Calculated properties

α-cristobalite SiO2 cut along the (101) plane and hydroxylated to 4.9 Q³ Si–OH groups per nm², etch step (*CH2)(*O)2SiF + H(g) → (*CH2)(*O)SiHF + *O• (H• breaking the Si-O back bond, from the Si side; CH2 in place of one of the site's O neighbours), simulation box with 1.63 nm² in-plane area by HSE06-D3(BJ)//r2SCAN+rVV10 with a CCSD(T) cluster correction (remark: not checked against measurements) → E_ads of the reactant (negative if bound) -0.02 eV, ΔE_rxn from isolated reactants to product 2.18 eV
F-terminated monoclinic HfO2(001) (7.6 bridging F/nm²), F atom (in C4F5; bonded to C; one of 4 alike) of reacted hexafluorobutadiene (split into C4F5 (on Hf and O) and F (on Hf)), surface coverage 0.95 nm⁻² by r2SCAN+rVV10 (remark: one of several forms of this termination; the surface is metastable, as it has a lower form; other products may be lower) → d_F-C 1.31 Å, vertical offset Δz from the highest non-H atom of the pre-adsorption surface 3.5 Å